Computed values

crystal, system, theory, remark, relative enthalpy ΔH at 298 K (isolated reactants taken as zero) [kJ mol⁻¹]
exit-channel complex of the gas-phase ReF₆ + AlH₃ → ReHF₅ + AlH₂F ligand exchange, multiplicity = 2, PBE0-D3(BJ)//ωB97X-D3(BJ), not checked against measurements; strong spin-orbit coupling is left out, -205.6
reactant complex of the gas-phase reaction Hf(MeCp)2(CH3)2 + SiF(OH)(OSiH3)2 → Hf(OSiF(OSiH3)2)(MeCp)2(CH3) + CH4, singlet; second reactant: a molecular model of a silanol beside a fluoride; surface modeled: silica, PW6B95-D3(BJ)//ωB97X-D3(BJ), not checked against measurements, -34.7
reactant complex of the gas-phase ligand exchange Al(CH3)2Cl + Si(CH3)3(N(CH3)2) → Al(N(CH3)2)(CH3)2 + SiCl(CH3)3, spin-zero state, ωB97M-V//ωB97X-D3(BJ), not checked against measurements, -121.5
reactant-complex minimum on the gas-phase potential energy surface for the protolysis MoBr₄ + (CH₃)₃CNH₂ → Mo((CH₃)₃CNH)Br₃ + HBr, on the triplet surface, ωB97M-V//ωB97X-D3(BJ), not checked against measurements, -102.6
the reactant complex of the gas-phase oxidative addition CuCp + HI → CuHCpI, singlet, ωB97M-V//ωB97X-D3(BJ), not checked against measurements, -82.4
reactant complex of the gas-phase oxidative addition Ru(C2H5)Cp(CO) + HF → RuH(C2H5)CpF(CO), spin-zero state, ωB97M-V//ωB97X-D3(BJ), not checked against measurements, -34.9
the reactant complex of the gas-phase reaction Hf(CH3)2Cp2 + HOSiH2OSiH2OH → Hf(OSiH2OSiH2OH)(CH3)2Cp + CpH, singlet; path: direct proton transfer from the second OH; second reactant: a molecular model of a pair of neighbouring silanols; surface modeled: silica, PBE0-D3(BJ)//ωB97X-D3(BJ), not checked against measurements, -30.7
the product complex of the gas-phase ligand exchange Cu(acac)2 + SiCl4 → Cu(acac)Cl + SiCl3OC(CH3)(CHC(CH3)(O)), doublet; acac: acetylacetonate, PBE0-D3(BJ)//ωB97X-D3(BJ), not checked against measurements, -21.7
pre-reactive complex of the abstraction Al(CH₃)₂Cl + Br → Al(CH₂)(CH₃)Cl + HBr in the gas phase, multiplicity = 2, ωB97M-V//ωB97X-D3(BJ), not checked against measurements, -107.8
product complex of the gas-phase ligand exchange Nb(N(CH3)2)5 + Si2H6 → NbH(N(CH3)2)4 + CH3N(CH3)SiH2SiH3, spin-zero state, PBE0-D3(BJ)//ωB97X-D3(BJ), not checked against measurements, -2.2
product complex of the gas-phase reaction CoCp(CO)2 + SiF(OSiH3)3 → CoF(CO)2 + Si(OSiH3)3(cyclo[CHCHCHCHCH]), singlet; second reactant: a molecular model of a fluoride; surface modeled: silica, r2SCAN-D4//ωB97X-D3(BJ), not checked against measurements, 171.9
the reactant complex of the gas-phase protolysis Ga(CH3)2(OH) + H2O → Ga(CH3)(OH)2 + CH4, singlet, PBE0-D3(BJ)//ωB97X-D3(BJ), not checked against measurements, -50.1
pre-reaction complex of the gas-phase ligand exchange CuI + SiH₂Cl₂ → CuH + SiHCl₂I, spin-zero state, ωB97M-V//ωB97X-D3(BJ), not checked against measurements, -71.8
reactant complex of the gas-phase reaction Ru(C2H5)Cp(CO)2 + Si(OH)2(OSiH3)2 → Ru(OSi(OH)(OSiH3)2)Cp(CO)2 + C2H6, singlet; second reactant: a molecular model of a geminal silanol; surface modeled: silica, PBE0-D3(BJ)//ωB97X-D3(BJ), not checked against measurements, -26.1
reactant complex of the gas-phase ligand exchange Mo((CH3)3CN)2(N(CH3)2)2 + SiH2Cl2 → MoH((CH3)3CN)2(N(CH3)2) + SiHCl2N(CH3)2, spin-zero state, r2SCAN-D4//ωB97X-D3(BJ), not checked against measurements, -26.6
reactant complex of the gas-phase protolysis Ni(EtCp)2 + N2H4 → Ni(NH2NH)(EtCp) + EtCpH, triplet; EtCpH: 1-ethylcyclopentadiene, ωB97M-V//ωB97X-D3(BJ), not checked against measurements, -14.8
intermediate in the formation of Pt(CH₂CHCH₂)I and CH₃CHCH₂ from Pt(CH₂CHCH₂)₂ and HI by vapor-phase protonolysis, "singlet spin state, its reacting bonds limited to the old platinum–carbon and the new platinum–iodine", PW6B95-D3(BJ)//ωB97X-D3(BJ), not checked against measurements, -22.0
the product complex of the gas-phase ligand exchange MoI4 + Zn(C2H5)2 → Mo(C2H5)I3 + Zn(C2H5)I, triplet, ωB97M-V//ωB97X-D3(BJ), not checked against measurements, -147.2
reactant complex of the gas-phase protolysis WH2Cp2 + HBr → WHCp2Br + H2, spin-zero state, PBE0-D3(BJ)//ωB97X-D3(BJ), not checked against measurements, -41.3
product complex of the gas-phase reaction Mo((CH3)3CN)2(N(CH3)2)2 + SiH3OH → Mo((CH3)3CN)2(N(CH3)2)(OSiH3) + HN(CH3)2, "singlet; second reactant: a molecular model of a lone silanol, in its smallest model; surface modeled: silica", PW6B95-D3(BJ)//ωB97X-D3(BJ), not checked against measurements, -85.4
initial complex formed between Ga(C₂H₅)₃ and PH₃ in the gas phase before protolytic cleavage to Ga(C₂H₅)₂(PH₂) and C₂H₆, spin-zero state, PBE0-D3(BJ)//ωB97X-D3(BJ), not checked against measurements, -40.1
the reactant complex of the gas-phase protolysis RuF5 + HCl → RuClF4 + HF, quartet, ωB97M-V//ωB97X-D3(BJ), not checked against measurements, -72.7
an intermediate of the gas-phase silylation Ir(acac)(CO)2 + Si2Cl6 → Ir(SiCl3)(CO)2 + SiCl3OC(CH3)(CHC(CH3)(O)), "singlet, whose only reacting bonds are the old Ir-O and the new Ir-Si, off the path; acac: acetylacetonate", PBE0-D3(BJ)//ωB97X-D3(BJ), not checked against measurements, -104.6
reactant complex of the gas-phase oxidative addition Ru(chd)(CO)2 + HBr → RuH(chd)Br(CO)2, "singlet; chd: 1,3-cyclohexadiene", ωB97M-V//ωB97X-D3(BJ), not checked against measurements, -50.0
complex of the products Ti(N(CH₃)₂)(CH₃)Cl₂ and Al(N(CH₃)₂)2Cl formed in the gas-phase ligand exchange of Ti(CH₃)Cl₃ with Al(N(CH₃)₂)3, spin-zero state, ωB97M-V//ωB97X-D3(BJ), not checked against measurements, -176.2
the product complex of the gas-phase silylation Sc(N(CH3)2)3 + SiH4 → Sc(N(CH3)2)2(SiH3) + HN(CH3)2, singlet, r2SCAN-D4//ωB97X-D3(BJ), not checked against measurements, -39.2
pre-reaction complex of the gas-phase ligand exchange PtF₆ + In(CH₃)₃ → Pt(CH₃)F₅ + In(CH₃)₂F, on the triplet surface, r2SCAN-D4//ωB97X-D3(BJ), not checked against measurements; strong spin-orbit coupling is left out, -323.1
product complex of the gas-phase abstraction SiH(N(CH3)2)3 + O → SiH(N(CH2)(CH3))(N(CH3)2)2 + OH, on the triplet surface, PBE0-D3(BJ)//ωB97X-D3(BJ), not checked against measurements, -83.9
reactant complex of the gas-phase oxidative addition IrCp + NH3 → IrH(NH2)Cp, on the triplet surface, PBE0-D3(BJ)//ωB97X-D3(BJ), not checked against measurements; strong spin-orbit coupling is left out, -162.3
pre-reaction complex of the gas-phase ligand exchange Ta(CH₃O)₅ + Zn(C₂H₅)₂ → Ta(C₂H₅)(CH₃O)₄ + Zn(C₂H₅)(CH₃O), spin-zero state, PBE0-D3(BJ)//ωB97X-D3(BJ), not checked against measurements, -43.9
pre-reactive complex for the silylation reaction IrCl₃ + SiHCl₃ → Ir(SiCl₃)Cl₂ + HCl in the gas phase, on the triplet surface, r2SCAN-D4//ωB97X-D3(BJ), not checked against measurements; strong spin-orbit coupling is left out, -117.3
the reactant complex of the gas-phase oxidative addition Rh(Me-amd)(CO) + SiH2Cl2 → RhH(Me-amd)(SiHCl2)(CO), "singlet; Me-amd: N,N'-dimethylacetamidinate", ωB97M-V//ωB97X-D3(BJ), not checked against measurements, -87.9